Computed values

With PBEsol ΔSCF on r²SCAN+rVV10 geometries, we obtain for a surface Zn atom (bonded to 3 O, and to N of the adsorbate; 0.3 Å above the adsorbate-free surface's top heavy atom) beside the adsorbed product of the step SiH2(NEt2)2 → SiH2(NEt2)* + NEt2* on bare wurtzite ZnO(10-10) surface (at a coverage of 0.75/nm²) (remark: its lab check passed, but had no case like this; its calibration, in a metal, may not carry over; the product may have lower forms) a Zn 2p3/2 core ionization energy (relative to the vacuum level of the surface with no adsorbate, calibrated using one experimental peak) of 1026.88 eV.